First-principles data

- Sc2GaN3 (space group P-3m1): LAK electron effective mass 0.45 m₀
- Sn₂LaNaO₆ (space group Pmm2, #25): LAK electron effective mass 0.28 m₀
- MgGeP₂ (magnesium germanium diphosphide) (space group Pna2₁, #33): vdW-DF-cx electron effective mass 0.43 m₀
- BeSO₄ (beryllium sulphate) (space group F4̄3m, #216): PBE+D3(BJ) electron effective mass 0.70 m₀
- Ga₂B₂N₃As (space group Pmm2, #25), at p = 8 GPa: DFT-LDA electron effective mass 0.41 m₀
- GaInO₃ (space group R32, #155): RPBE electron effective mass 0.15 m₀
- Hf2Zr3O10 (space group R-3m), +3% biaxial strain in the (0001) plane, other dimensions held: DFT (PBEsol) electron effective mass 0.93 m₀
- AlInMg₃O₆ (space group R3m, #160), at p = 10 GPa: DFT (PBEsol) electron effective mass 0.41 m₀